[PET-OMat-S (machine-learned potential)] BaLaPd₂As₂ (barium lanthanum palladium arsenide) (P3̄m1): elastic constant C44 = 23.45 GPa, Poisson's ratio (Hill average) = 0.340, longitudinal speed of sound in a polycrystal = 3.805 km/s, transverse speed of sound in a polycrystal = 1.872 km/s, elastic Debye temperature = 214.6 K
[PET-MAD-S 1.6 (machine-learned potential)] La₂Au₆Al intermetallic (P3̄m1): elastic constant C44 = 22.80 GPa, Poisson's ratio (Hill average) = 0.415, longitudinal speed of sound in a polycrystal = 3.015 km/s, transverse speed of sound in a polycrystal = 1.151 km/s, elastic Debye temperature = 139.6 K
[DFT-PBEsol] SrGeCl₆ (R3̄m): elastic constant C44 = 8.56 GPa
[DFT-PBEsol] Hg₅ZnS₂Te₄ (P3m1), in the unit cell of CdHg₅S₂Te₄: elastic constant C44 = 13.96 GPa, Poisson's ratio (Hill average) = 0.325, longitudinal speed of sound in a polycrystal = 2.884 km/s, transverse speed of sound in a polycrystal = 1.470 km/s, elastic Debye temperature = 155.4 K
[PET-OMat-S (machine-learned potential)] ZnHg₃STe₃ (R3m): elastic constant C44 = 12.62 GPa, Poisson's ratio (Hill average) = 0.327, longitudinal speed of sound in a polycrystal = 2.885 km/s, transverse speed of sound in a polycrystal = 1.463 km/s, elastic Debye temperature = 152.9 K
[PET-OMat-S (machine-learned potential)] Ti₂W₂N₃ (titanium tungsten nitride) (I4/mmm): elastic constant C44 = 127.0 GPa, Poisson's ratio (Hill average) = 0.263, longitudinal speed of sound in a polycrystal = 6.916 km/s, transverse speed of sound in a polycrystal = 3.920 km/s, elastic Debye temperature = 587.4 K
[PET-OMAD-S (machine-learned potential)] Ta₄IrRhAl₆ intermetallic (P3̄m1): elastic constant C44 = 103.1 GPa, Poisson's ratio (Hill average) = 0.263, longitudinal speed of sound in a polycrystal = 5.322 km/s, transverse speed of sound in a polycrystal = 3.016 km/s, elastic Debye temperature = 403.9 K
[optPBE-vdW] Ti3Te2Se (R32): elastic constant C44 = 89.34 GPa, Poisson's ratio (Hill average) = 0.225, longitudinal speed of sound in a polycrystal = 5.170 km/s, transverse speed of sound in a polycrystal = 3.081 km/s, elastic Debye temperature = 371.7 K